Calculated properties

Task: estimate the DFT (r2SCAN) result for a Ga atom (bonded to 4 O at 1.82 to 1.90 Å) in underdense amorphous InGaZnO4 of density 5.53 g/cm³ (defect-free, quenched sample 6) (remark: such values missed their lab check; a learned potential made the glass).
Answer: ⁷¹Ga quadrupolar coupling constant C_Q 21.3 MHz and electric field gradient asymmetry parameter 0.51